Computed values

1. Li2SrPH in Cmcm: vdW-DF-cx CBM effective mass 0.80 m₀
2. Ba3Au in R-3m, (11-20) surface, 9.2 Å film: r2SCAN+D4+SOC density of electronic states g(E) within roughly 0.2 eV on either side of the Fermi level 1.394 states/eV per atom
3. Sr2Bi3 in Pnna, (001) surface, 13.1 Å film: PET-MAD-S 1.6 (machine-learned potential) (remark: doubtful: the cells may differ in a second way, such as a distortion that only some of them made, so their differences needn't come from the stated change) γ_surf 0.65 J/m2
4. Nb4O5 in P4_2/nmc: r2SCAN+SOC density of electronic states g(E) within roughly 0.4 eV on either side of the Fermi level 0.293 states/eV per atom
5. LaY3Ga4 in P4/mmm, Pb dopant on a Ga site, 1/16 substitution: r²SCAN length of lattice vector a 5.145 angstrom, unit-cell edge length c 7.275 angstrom, average distance from the dopant site to its 14 nearest neighbors 3.405 angstrom, relative change in mean atomic volume 1.461 %
6. WMo11 in Immm, neutral Mo vacancy (site 1 of 5), 24-atom cell: r²SCAN density of electronic states g(E) within roughly 0.4 eV on either side of the Fermi level 0.647 states/eV per atom
7. NiSnSb in R-3m: LDA (VWN) density of electronic states g(E) within roughly 0.4 eV on either side of the Fermi level 0.513 states/eV per atom
8. Ir7Zn in Fm-3m, neutral Ir vacancy (next to 12 Ir), 32-atom cell: r²SCAN density of electronic states g(E) within roughly 0.4 eV on either side of the Fermi level 0.812 states/eV per atom
9. NaNb3O8 in Ibam, Ti substituting for Nb (8-fold site), 1 in 6: LDA (remark: doubtful: it includes the strain energy of another functional's geometry) substitution energy 1.93 eV
10. Ca2FeWO6 in R3, Mo dopant on a W site, 1/4 substitution: r²SCAN (remark: doubtful) length of lattice vector a 5.503 angstrom, unit-cell edge length c 13.30 angstrom, average distance from the dopant site to its 6 nearest neighbors 1.982 angstrom, relative change in mean atomic volume -0.423 %
11. MgTi2Pt2CuZn2 in P-4m2: GGA-PBEsol density of electronic states g(E) within roughly 0.4 eV on either side of the Fermi level 0.543 states/eV per atom
12. Sc2FePt in Fm-3m: GGA-PBEsol density of electronic states g(E) within roughly 0.4 eV on either side of the Fermi level 0.500 states/eV per atom
13. CaAuIn in Pnma, (100) surface plane, 14.6-Å-thick slab: r2SCAN+D4 density of electronic states g(E) within roughly 0.2 eV on either side of the Fermi level 0.461 states/eV per atom
14. LaPd4In2 in I4/mmm, (101) surface plane, 8.7-Å-thick slab: optB88-vdW density of electronic states g(E) within roughly 0.2 eV on either side of the Fermi level 0.485 states/eV per atom
15. Ti2NbMo5 in I4/mmm: r2SCAN+rVV10 density of electronic states g(E) within roughly 0.4 eV on either side of the Fermi level 1.019 states/eV per atom
16. Nb2FeGa3 in P6_3/mmc, (10-10) surface plane, 8.7-Å-thick slab: HSE06 (remark: doubtful) largest atomic spin magnetic moment 2.758 μB
17. Ni5Si in Pmmn: r2SCAN+rVV10 volume per atom 10.3 A^3/atom
18. Sn2PtS6 in C2/m, freestanding sheet, 1L nanosheet: r2SCAN+D3(BJ)+SOC orientationally averaged effective hole mass (harmonic average) 0.514 m₀
19. Au5Ag in Amm2, neutral Au vacancy (site 3 of 5), 36-atom host supercell: r²SCAN average outward movement of the atoms coordinating the defect site -0.055 angstrom, maximum host-atom displacement Δr_max 0.101 angstrom
20. Mg3Au2Zn4 in C2/m: r2SCAN+SOC density of electronic states g(E) within roughly 0.4 eV on either side of the Fermi level 0.298 states/eV per atom
21. Ti2Mn4Al3 in P-3m1, neutral Ti on the Al site (next to 8 Mn and 6 Ti), 36-atom host supercell: BEEF-vdW density of electronic states g(E) within roughly 0.4 eV on either side of the Fermi level 0.748 states/eV per atom, spin polarisation in the vicinity of the Fermi level -47.68 %, total spin moment per cell 11 μB, largest atomic spin magnetic moment 1.412 μB
22. Cs2AgBiI5Br in I4mm: GGA-PBEsol CBM effective mass 0.21 m₀
23. YFeF6 in C2/m, freestanding sheet, 1L nanosheet: r²SCAN magnetic moment 0.62 μB/atom
24. Zn3Al in I4/mmm, neutral Zn on the Al site, 32-atom host supercell: BEEF-vdW density of electronic states g(E) within roughly 0.4 eV on either side of the Fermi level 0.300 states/eV per atom
25. VCo8 in I4/mmm: r²SCAN (remark: doubtful) length of lattice vector a 7.495 angstrom, unit-cell edge length c 3.536 angstrom
26. Fe2CoPd3 in P4/mmm, (101) surface plane, 10.3-Å-thick slab: GGA-PBEsol magnetic moment 1.51 μB/atom
27. Pd4Ge in Cmmm: PET-MAD-S 1.6 (machine-learned potential) (remark: without LO-TO splitting) highest optical phonon frequency at Γ 239 cm-1
28. La4Pt4MgIn in P4/m: HSE06 calculated E_g 0.00 eV
29. Zr3AlC2 MAX phase in P63/mmc, Sn substituting for Al, 1 in 6: r²SCAN substitution energy -0.87 eV
30. WAlO4 in Cmmm, Ag dopant on a W site, 1/4 substitution: AM05 (remark: doubtful: a missing or small moment may come from starting with too little spin, or none) density of electronic states g(E) within roughly 0.4 eV on either side of the Fermi level 0.070 states/eV per atom
31. Cr2Co in I4/mmm, neutral Co vacancy, 27-atom cell: r²SCAN density of electronic states g(E) within roughly 0.4 eV on either side of the Fermi level 0.885 states/eV per atom
32. SbTeSe in P-1: PET-OMAD-S+D3(BJ) (machine-learned potential) (remark: doubtful) G_VRH 15.21 GPa, Hill Young's modulus E_H 41.02 GPa, Poisson's ratio (Hill) 0.349, longitudinal wave velocity of the polycrystalline aggregate 3.084 km s⁻¹, transverse acoustic velocity v_T in polycrystalline form 1.486 km s⁻¹, θ_D from the mean sound velocity 167.1 K